compound, system, method, distance from Si to its nearest bonded N neighbour [Å], longest Si–N bond length [Å]
β-Si3N4(0001) slab terminated by 6.0 NH2 and 6.0 NH per square nanometer of surface, surface Si atom (bonded to 4 N; 1.4 Å below the surface's top heavy atom; one of 9 alike), r²SCAN+rVV10, 1.71, 1.73